DFT results

* ZrWMo2Si8 (P4/mmm): MS0 density of states N(E) averaged over approximately E_F ± 0.4 eV 0.203 states/eV per atom
* Mg₃Sn₂Te₅ (C2/m): GGA-PBEsol formation energy -0.59 eV/atom
* Y₆Al₂C (Fm3̄m): r²SCAN (remark: doubtful: the average over energy may be far from the value at the Fermi level itself, and can even change the other way) density of states N(E) averaged over approximately E_F ± 0.2 eV 0.677 states/eV per atom
* Cd2Hg3Te5 (I-4m2): SevenNet-l3i5 (machine-learned potential) cell volume per atom 36.8 Å3/atom
* ordered In₀.₅Al₀.₅Pb (P4/mmm): GGA-PBEsol second-order elastic constant C13 41.42 GPa, second-order elastic constant C33 54.20 GPa, second-order elastic constant C44 15.38 GPa, Poisson's ratio (Voigt–Reuss–Hill average) 0.395, v_L (polycrystal) 2.614 km s⁻¹, polycrystalline shear wave velocity 1.090 km s⁻¹
* Si₃C (Imm2): WC theoretical band gap 0.00 eV
* TiCu₃ (Fm3̄m): r²SCAN formation energy -0.07 eV/atom
* ordered In₀.₂₅Ga₀.₇₅As₀.₅Sb₀.₅ (Amm2): r²SCAN formation energy -0.28 eV/atom
* Rb₂LuAgCl₆ (Fm3̄m): GGA-PBEsol cell volume per atom 28.3 Å3/atom
* ordered Sc₀.₅Ga₀.₅N (C2/m): r²SCAN formation energy -1.14 eV/atom
* TaCoRh2 (P4/mmm): DFT-LDA (remark: doubtful: it includes the strain energy of another functional's geometry) formation energy -0.50 eV/atom
* Zn₃Se₂Te (C222): GGA-PBEsol (remark: doubtful) ε(0) 11.0
* RbFeTe₂ (C2/c): r²SCAN magnetic moment 0.00 μ_B/atom
* Cd4SSe2Te (P2/m): GGA-PBEsol formation energy -0.41 eV/atom
* SnSb2Te4 (R-3m), -0.5% uniaxial strain along [1-100]: HSE theoretical E_g (direct) 0.539 eV
* Au₅InF₈ (I4̄m2): r²SCAN formation energy -1.22 eV/atom
* A15 Nb₃Au: r²SCAN Poisson's ratio (Voigt–Reuss–Hill average) 0.347, v_L (polycrystal) 5.033 km s⁻¹, polycrystalline shear wave velocity 2.435 km s⁻¹, Debye temperature from elastic constants 312.6 K [experimental value: Debye temperature = 280 K (A15, calorimetric)]
* ordered AlAs₀.₈Sb₀.₂ (I4̄m2): MS1 formation energy -0.52 eV/atom
* Mg4ZrAg (P4/mmm): MACE-MPA-0 (machine-learned potential) formation energy -0.07 eV/atom
* CuAu2Ag6Sn3 (C2/m): r²SCAN bulk elastic modulus 98 GPa
* YRh₂Ga₃ (P6/mmm): r²SCAN bulk resistivity at room temperature 34.4 μΩ cm
* NbCu (Pmmn): HSE theoretical band gap 0.00 eV
* ordered In₀.₇₅Al₀.₂₅As₀.₅Sb₀.₅ (P3m1), P = 4 GPa: GAM lowest optical-branch frequency at the BZ center (negative for an imaginary mode) 24.78 1/cm
* CaB₂ZrS₃O₃ (P1): WC formation energy -2.15 eV/atom